{"compound": "NiHCl* on Ni(111)", "method": "rev-vdW-DF2", "net Bader charge on the adsorbate [e]": -0.37, "work function change on adsorption (one adsorbate per 0.85 nm²) [eV]": -0.03, "highest harmonic wavenumber of the adsorbate [cm-1]": 1369}
{"compound": "SiMe2Cl2 adsorbed on Ir(111), with a quarter layer of O in fcc hollows (2×2)", "system": "molecular adsorbate, areal density 0.98 nm⁻²", "method": "r²SCAN+rVV10", "remark": "at best metastable, as a reacted form is lower in r2SCAN+rVV10", "net Bader charge on the adsorbate [e]": 0.13, "work function change on adsorption [eV]": -0.65}